compound & space group & system & functional & remark & result \\
\hline
monoclinic gallium(III) oxide & - & vacancy-F pair (V$_\text{Ga}$–F$_\text{O}$), charge +1, spin 3/2, on the Ga site with 4 O at a mean 1.84 Å and the O site with 3 Ga at a mean 1.91 Å, about Cs symmetry, nucleus: Ga with 6 O at 1.91 to 2.12 Å, 4.51 Å from the atom with the most spin & DFT-HSE06 & the ground state is unsure & e²qQ/h for ⁶⁹Ga 12.5 MHz; nuclear quadrupole coupling asymmetry η 0.35; spin-up minus spin-down electron count in the atom's Voronoi cell -0.007 electrons; net s-electron spin within the atom's projector augmented-wave sphere -0.005 electrons; N$_{p}$↑ − N$_{p}$↓ in the atom's PAW sphere -0.006 electrons; d-orbital spin population in the atom's PAW sphere 0.002 electrons \\
wurtzite gallium(III) nitride & P6$_{3}$mc, hexagonal & N-Al pair (N$_\text{i}$–Al$_\text{Ga}$), charge +2, spin 1/2, about C1 symmetry, nucleus: Ga with 4 N at 1.88 to 2.12 Å, 2.62 Å from the atom with the most spin & PBEsol on HSE06 geometries & - & e²qQ/h for ⁶⁹Ga 76.3 MHz; spin-up minus spin-down electron count in the atom's Voronoi cell 0.026 electrons \\